Calculated properties

| Compound | Symmetry | System | Functional | Remark | Result |
|---|---|---|---|---|---|
| polar orthorhombic Pca2₁ Hf0.5Zr0.5O2 with an O vacancy at the 180° domain wall on (010) | - | with the tetragonal pattern reversed and the polar layers in register, which is locally Pbca, cations ordered in planes that alternate along c, at +1% biaxial strain across the polar axis, charge 0, defect at (0.25, 0.75, 0.25) of the non-polar parent's cell, 3-fold O site, one defect per 53 Å² of wall, wall moving with oxygen crossing the cation plane | LDA on r2SCAN+rVV10 geometries | not checked against measurements | energy barrier for the DW to step through the point defect, easy direction of motion 0.711 eV; barrier to the wall stepping through the defect in the less favourable direction 0.772 eV; highest overall energy barrier for domain-wall motion past the defect in the easier direction 0.813 eV; overall energy barrier for the domain wall to pass the defect, harder direction 0.831 eV; activation energy for motion of an equal area of pristine domain wall 0.783 eV |
| wurtzite AlN with Sc on 16.7% of the cation sites | - | (0001) film at +3% biaxial strain, one quasi-random Al40Sc8N48 cell | r2SCAN+rVV10 | this method missed its lab check | k_t² 26.6 % |
| bare RuAl(110) | - | surface Ru atom (bonded to 6 Al and 4 Ru, and to C and Al of the adsorbate; 0.2 Å above the adsorbate-free surface's top heavy atom) beside intact adsorbed AlEt3, coverage 1.00 per nm² | PBEsol ΔSCF on r2SCAN+rVV10 geometries | its lab check passed, but had no case like this | binding energy offset of the ruthenium 3d5/2 photoemission peak from the substrate's own peak 0.23 eV |
| diffusion of the Si self-interstitial along the coincidence interface of B20 CoSi(001) with two sheets of graphene | - | matched at 4:15 surface cells, rotated by 15°, graphene strained by 0.8% and -3% | rev-vdW-DF2 | the same calculation in r2SCAN missed its lab check; an idealized interface; the defect's lowest form includes an antisite, and might come apart; not relaxed in its magnetic state; the interface was relaxed in a higher electronic state | E_seg relative to the same defect in bulk CoSi (negative = bound) -4.70 eV |
| bare Mo(110) surface | - | reaction [C4H9S]* + SiH2(NEt2)2 → NEt2* + [C4H9S]SiH2(NEt2) (SiH2(NEt2)2 = bis(diethylamino)silane) at a full inhibitor layer of butanethiol (bound by BuSH → C4H9S* + ½ H2; 5.9 per nm²), supercell area 1.54 nm², p_gas = 10 Pa | transition-state theory on r2SCAN+rVV10 | not checked against measurements; a structure isn't fully relaxed; from a constrained structure, not a true saddle; with estimated vibrations | log10 of the first-order pre-exponential factor for reaction of the adsorbed species in s⁻¹ at 250 °C 11.7; lg(k/s⁻¹) for the reaction starting from the adsorbed state, 250 °C -59.3 |
| gas-phase silylation Al(CH3CH(CH3)O)(CH3)2 + Si2H6 → Al(SiH3)(CH3)2 + SiH3OCH(CH3)2 | - | - | ωB97X-D3(BJ) | - | newly formed Al–Si bond distance in product 1 2.45 Å; Al–Si Mayer bond order in the first product (new bond) 0.90; Hirshfeld charge of Al in the first product 0.51 e; newly formed Si–O bond distance in product 2 1.64 Å; Si-O Mayer BO (bond formed, product 2) 1.13; Hirshfeld charge on Si in the second product 0.37 e |
| gas-phase dissociative ionization e⁻ + MeC≡CMe → CH3CCCH2⁺ + H + 2 e⁻ | - | parent molecule: 2-butyne | r2SCAN-D4//ωB97X-D3(BJ) | - | thermochemical onset at 0 K 11.44 eV |
| gaseous AsClBr2⁻ | - | doublet, anion of: dibromochloroarsine | ωB97X-D3(BJ) | - | As partial atomic charge (Hirshfeld) 0.14 e; Cl partial atomic charge (Hirshfeld) -0.20 e; Hirshfeld atomic charge of each Br -0.47 e; Hirshfeld spin population on the As atom 0.79; Hirshfeld spin population on the Cl atom 0.09; Hirshfeld spin on each Br 0.06 |
| antiparallel bilayer HfSe2 halfway between the AbC AcB and AbC BaC stackings | - | εxx = εyy = -2%, atomic planes listed from the bottom, A/B/C for anions and a/b/c for cations | r2SCAN+rVV10 | not checked against measurements | stacking energy with respect to AbC AcB 12.56 meV per unit cell; vdW gap d_vdW (atomic plane to atomic plane) 3.271 Å |
| gaseous IrOBr4⁻ | - | triplet, anion of: tetrabromooxoiridium | PBE0-D3(BJ)//ωB97X-D3(BJ) | the singlet is spin-contaminated, so the true gap is probably about twice this | electronic energy of the singlet state with respect to the triplet state 0.27 eV |
| rupture of the Si–Cl bond on acid (H3O⁺) hydrolysis of SiH3-Cl in water | - | 3 extra explicit H2O, [etchant] = 1 M, associative pathway | r2SCAN-D4/SMD//B3LYP-D4 | this method missed its lab check; no saddle was found, so a constrained structure stands in for it; probably too high, as the hydronium must stay beside the bond | activation free energy from the separated reactants to the first transition state (Si–O bond formation) at 25 °C 52.0 kJ mol⁻¹ |
| aqueous cleavage of the Si-O bond of Si(OH)3-OC2H5 (a cluster model of deposited SiO2) by HF2⁻ | - | 3 extra explicit H2O, [etchant] = 1 M, associative pathway | PBE0-D3(BJ)/SMD//B3LYP-D4 | this method missed its lab check; the change with temperature is unreliable | log10 of the Eyring rate constant per bond (s⁻¹) at 80 °C and 1 M etchant 3.5 |
| reaction in which HO2⁻ in water oxidizes the silicon–silicon bond of the Si model cluster Si(OH)3-SiH3 | - | explicit solvation by 2 extra waters, 1 molar etchant, oxidation in more than one elementary step | r2SCAN-D4/SMD//B3LYP-D4 | this method missed its lab check | free energy of the pre-reaction complex with respect to the isolated reactants at 25 °C -16.6 kJ mol⁻¹; activation free energy from the separated reactants to the first transition state (Si–O bond formation) at 25 °C 11.5 kJ mol⁻¹; G_rel of the intermediate (adduct, 25 °C, separated reactants as reference) -2.1 kJ mol⁻¹; Gibbs free energy change from the separate reactants to transition state 2 (Si–O bond formation, Si–Si and O–O bond rupture, H transfer) at 25 °C -11.9 kJ mol⁻¹; relative free energy of the product complex (PC) at 25 °C, with the sum of the isolated reactants set to zero -547.2 kJ mol⁻¹ |
| an N dangling bond (backed by two Si) near the interface of Si3N4 on Si(001) | - | 0.1 Å into the amorphous Si3N4 from interface 2 | HSE06 | one site in one model; this method missed its lab check | 14N isotropic hyperfine interaction at the main spin-bearing atom, charge state 0 17.2 MHz |
| H2O2-induced oxidation in water of the Ga–As linkage in a GaCl2(H2O)–AsH2 cluster representing GaAs | - | explicit solvation by 3 extra waters, 1 molar etchant, oxidation in more than one elementary step | ωB97M-V/SMD//B3LYP-D4 | this method missed its lab check; includes the metal's uptake of water; the metal may hold too few waters | reactant complex (RC) electronic energy relative to infinitely separated reactants -48.2 kJ mol⁻¹; electronic energy of the intermediate relative to the separated reactants (with the bond whole and no new group other than water on the metal after the oxidant has split) -337.0 kJ/mol; electronic energy of TS2 (Ga-As bond cleavage) relative to the separated reactants -325.6 kJ mol⁻¹; relative electronic energy of the product complex (separated reactants set to zero) -367.1 kJ mol⁻¹ |
| ring C–H scission of adsorbed ethylcyclopentadiene to adsorbed EtCp and H on the (0001) face of Co | - | EtCpH: 1-ethylcyclopentadiene | r2SCAN+rVV10//rev-vdW-DF2 | the same calculation in rev-vdW-DF2 missed its lab check | reaction barrier measured from the adsorbed reactant 0.35 eV; apparent activation energy relative to the gas-phase reactant -1.58 eV |
| the second transition state in the aqueous cleavage of the Si-O bond of Si(OH)F2-OSi(OH)3 (a cluster model of SiO2) by HF with H3O⁺ | - | 3 further explicit waters, etchant at 1 mol/L, its parts already together, associative path; at this point: H transfer | B3LYP-D4/C-PCM | - | Si–O(leaving group) distance 1.903 Å; magnitude of the unstable-mode frequency 341 1/cm |
| gas-phase silylation Cu(hfac)(vtms) + SiH4 → Cu(SiH3)(vtms) + Hhfac | - | Hhfac: hexafluoroacetylacetone (enol), hfac: hexafluoroacetylacetonate, vtms: vinyltrimethylsilane, SiC5H12 | PBE0-D3(BJ)//ωB97X-D3(BJ) | not checked against measurements; the saddle lies below the separated products | enthalpy of activation at 298 K (singlet pathway, from separated reactants) 116.0 kJ mol⁻¹ |
| gaseous BiMe2(NH2) | - | - | PBE0-D3(BJ) | - | d_min(Bi-C), central atom to ligand 2.240 Å; max. Bi-C bond length (central atom to ligand) 2.255 Å; r(Bi-N) between the central atom and the ligand 2.149 Å; q_IAO of the central Bi 0.88 e; Bader charge of the central Bi atom 1.13 e |
| amorphous Si3N4 surface with 4.3 NH2 nm⁻² and 4.3 NH nm⁻² | - | reaction [C7H5O2]* + Ru(EtCp)2 → EtCp* + [C7H5O2]Ru(EtCp) (Ru(EtCp)2 = bis(ethylcyclopentadienyl)ruthenium) at a full inhibitor layer of benzoic acid (bound by PhCOOH + NH2* → C7H5O2* + NH3; 4.3 per nm²), lateral cell area: 1.16 nm² | rev-vdW-DF2//r2SCAN+rVV10 | not checked against measurements; from a constrained structure, not a true saddle; its edge-sharing tetrahedra may be unusually reactive; one patch of a glass that a learned potential made; the slab has a lower form | transition-state energy relative to the separated reactants 10.23 eV; barrier height measured from the adsorbed state 10.87 eV |
| zircon-type ZrSiO4 | - | Ir substitutional on Zr | r2SCAN with HSE06 band edges | spin-orbit coupling matters here, and is left out; less sure for a partly filled d or f shell; the host's gap may be too narrow | transition level (-1/-3) above Ev 4.99 eV; transition level (-1/-3) below Ec 1.46 eV |
| θ-CuAl2(001), Al-terminated: cyclo[CH2CH2CH2CH2CH]* → cyclo[CH2CH2CH2CHCH]* + H* | - | - | harmonic transition-state theory on RPBE//rev-vdW-DF2 | - | base-10 logarithm of the forward reaction rate constant in s⁻¹ at 200 °C 2.5; base-10 logarithm of the forward reaction rate constant in s⁻¹ at 300 °C 4.3; base-10 logarithm of the forward reaction rate constant in s⁻¹ at 400 °C 5.6; base-10 logarithm of the per-site reverse rate constant in s⁻¹ at 300 °C and unit coverages 6.5 |
| gas-phase dissociative electron attachment e⁻ + ZnMe(NEtMe) → ZnMe + NEtMe⁻ | - | - | B2GP-PLYP-D3(BJ)//ωB97X-D3(BJ) | not checked against measurements | thermochemical onset at 0 K 2.45 eV |
| rhombohedral YOF | R-3m | interstitial P | G0W0 from r2SCAN + r2SCAN relaxation energies | a lower state may be missing; an unsure finite-size correction; the host's gap may be too narrow; not converged with the cell's size; not checked against measurements | transition level (+3/+1) above Ev 4.02 eV |